Compound & Space group & System & Theory & Remark & Result \\
\hline
CuAuSn & I4/mmm & +4.5% uniaxial strain along [110] & AM05 & doubtful & energy relative to the unstrained cell 7.482 meV/atom \\
wurtzite MgSe & P63mc & +0.75% uniaxial strain along [1-100] & r²SCAN & - & energy relative to the unstrained cell 0.221 meV/atom; uniaxial stress, positive in tension 0.371 GPa \\
4H-SiC & P63mc & -1.2% biaxial strain in the (0001) plane & SCAN+rVV10 & - & energy relative to the unstrained cell 6.054 meV/atom; mean in-plane stress, positive in tension -7.953 GPa \\
InGaAl4N3P3 & Cm & -1.5% uniaxial strain along [100] & SevenNet-l3i5 (machine-learned potential) & - & energy relative to the unstrained cell 1.113 meV/atom; uniaxial stress, positive in tension -1.487 GPa \\
alpha-MoTe2 & - & +2% uniaxial strain along [11-20], other dimensions held & rev-vdW-DF2 & - & energy relative to the unstrained cell 3.584 meV/atom; uniaxial stress, positive in tension 2.259 GPa \\
Ge5Si & I-4m2 & +1.6% biaxial strain in the (001) plane, other dimensions held & r²SCAN & - & energy relative to the unstrained cell 5.517 meV/atom; mean in-plane stress, positive in tension 2.633 GPa \\
ordered In0.5Ga0.5N & P3m1 & -3% uniaxial strain along [0001] & GFN1-xTB (tight binding) & - & energy relative to the unstrained cell 5.825 meV/atom; uniaxial stress, positive in tension -4.057 GPa \\
Sr2CuInO3S & P4/nmm & +1.6% biaxial strain in the (001) plane & vdW-DF3-opt1 & - & energy relative to the unstrained cell 4.004 meV/atom; mean in-plane stress, positive in tension 2.721 GPa \\
Pd7Cd & Fm-3m & +1.2% uniaxial strain along [110] & MACE-MPA-0 (machine-learned potential) & - & energy relative to the unstrained cell 0.785 meV/atom; uniaxial stress, positive in tension 1.267 GPa \\
Sr2SSe & P4/mmm & -2.25% biaxial strain in the (110) plane & PET-OMat-S+D3(BJ) (machine-learned potential) & - & energy relative to the unstrained cell 12.27 meV/atom; mean in-plane stress, positive in tension -3.284 GPa \\
YAl2 & P6/mmm & -2% biaxial strain in the (0001) plane & MS-B86bl & doubtful & energy relative to the unstrained cell 8.750 meV/atom \\
B20 RuGe & P213 & -3% uniaxial strain along [001], other dimensions held & r²SCAN & - & energy relative to the unstrained cell 11.67 meV/atom; uniaxial stress, positive in tension -9.278 GPa \\
W2AuPd3 & Pmm2 & +2.4% uniaxial strain along [001] & CHGNet 0.3.0 (machine-learned potential) & - & energy relative to the unstrained cell 1.598 meV/atom; uniaxial stress, positive in tension 1.305 GPa \\
Ba3HfZrTiO9 & P3m1 & +2% biaxial strain in the (0001) plane & optB88-vdW & - & energy relative to the unstrained cell 11.64 meV/atom; mean in-plane stress, positive in tension 6.359 GPa \\
GaNbO4 & C2/m & +0.75% biaxial strain in the (001) plane & PET-MAD-S 1.6 (machine-learned potential) & - & energy relative to the unstrained cell 1.437 meV/atom; mean in-plane stress, positive in tension 2.453 GPa \\
InAuNiSn & P3m1 & +1.5% biaxial strain in the (11-20) plane, other dimensions held & r²SCAN & doubtful & energy relative to the unstrained cell 6.265 meV/atom \\
Al6As5Sb & P3m1 & -1.5% biaxial strain in the (0001) plane & PET-OMat-S+D3(BJ) (machine-learned potential) & - & energy relative to the unstrained cell 4.938 meV/atom; mean in-plane stress, positive in tension -2.263 GPa \\
ordered HgSe0.5Te0.5 & R3m & +4.5% biaxial strain in the (11-20) plane & Stillinger-Weber (force field) & - & energy relative to the unstrained cell 25.02 meV/atom; mean in-plane stress, positive in tension 2.712 GPa \\
B19 MoRh & - & +2.4% uniaxial strain along [010] & PET-OMAD-S (machine-learned potential) & - & energy relative to the unstrained cell 8.854 meV/atom; uniaxial stress, positive in tension 8.491 GPa \\
MnP-type NiSi & Pnma & +2% biaxial strain in the (100) plane & r²SCAN & doubtful & energy relative to the unstrained cell 8.658 meV/atom \\
Sn3TeSe5 & R3 & +0.75% biaxial strain in the (0001) plane & rVV10 & - & energy relative to the unstrained cell 0.530 meV/atom; mean in-plane stress, positive in tension 0.427 GPa \\
γ-InSe & R3m & -1% uniaxial strain along [1-100] & r2SCAN+D3(BJ) & - & energy relative to the unstrained cell 0.556 meV/atom; uniaxial stress, positive in tension -0.599 GPa \\
NbVN2 & Imm2 & -1.2% uniaxial strain along [001] & SevenNet-l3i5 (machine-learned potential) & - & energy relative to the unstrained cell 1.124 meV/atom; uniaxial stress, positive in tension -3.000 GPa \\
GeSi2 & Imma & -3% biaxial strain in the (001) plane & r²SCAN & - & energy relative to the unstrained cell 21.67 meV/atom; mean in-plane stress, positive in tension -5.689 GPa \\